## cubic Sn4TeSe3 (space group P2_13, #198)
DFT-HSE06 results
computed Eg: 1.4 eV

## NaNpO4 (space group C2/m)
DFT-r2SCAN results
formation enthalpy: -2.5 eV atom⁻¹

## ZrCu4Ag (space group F-43m), (111) surface
DFT-r2SCAN results
remark: on the Ag side of (111), C next to Cu and Zr, H to Ag, Cu and Zr
final-state energy for CH4 dissociation onto adjacent sites (r2SCAN): -0.01 eV

## Nb2CuAl3 (space group R-3m)
DFT-r2SCAN results
shear modulus μ: 126 GPa
Young's modulus E: 301 GPa

## rhombohedral Ir2Os2Mo (space group R-3m, #166)
DFT (LDA) results
formation enthalpy: 0.0 eV atom⁻¹

## triclinic TcWNb10Bi4O36 (space group P-1, #2)
r2SCANh results
remark: the magnetic order is undecided
largest atomic magnetic moment: 1.65 μ_B
volume magnetization μ0M: 0.05 T

## monoclinic U2GeSe(11-1) (space group C2/c, #15)
r2SCAN+D4 results
γ_surf: 1.2 J m-2

## rhombohedral Ca2Sr3As2Te2 (space group R-3m, #166)
r2SCAN+rVV10 results
cell volume per atom: 33 Å3/atom

## cubic InLiRb2F6 (space group Fm-3m, #225)
DFT-r2SCAN results
shear modulus μ: 22 GPa
Young's modulus E: 57 GPa

## monoclinic Ba2(SO4)2·H2O (space group P2_1/m, #11)
DFT-r2SCAN results
cell volume per atom: 14 Å3/atom

## monoclinic gadolinium zirconate (Gd2Zr2O7) (space group Cc, #9), (11-1) face
DFT-r2SCAN results
remark: perhaps lowered by a distortion
γ_surf: 1.2 J m-2

## monoclinic Ti8Rb3Cs2O18 (space group Pm, #6)
DFT-r2SCAN results
cell volume per atom: 15 Å3/atom

## Na2Sn(OH)6 (space group R-3), scheme: MBD-FI, parts: layers
HSE06+TS (on r2SCAN+rVV10's structures) results
remark: unreliable with an alkali metal
HSE06 exfoliation energy E_exf with TS dispersion correction: 45.7 meV/Å²

## monoclinic AlIn3BaTe7 (space group Pc, #7)
r2SCAN+rVV10 results
formation enthalpy: -0.7 eV atom⁻¹

## tetragonal HgMgTe2 (space group I-42d, #122), interstitial H
the study of a defect (r2SCAN+rVV10, against HSE06's band edges) results
formation energy of the defect with the Fermi level at mid-gap, under growth conditions that favour it: 1.66 eV
formation energy of H_i⁺ at the VBM: 0.84 eV

## Sr2ThSi4O12 (space group P4/nbm)
an optimally tuned hybrid with spin-orbit coupling results
computed Eg: 8.0 eV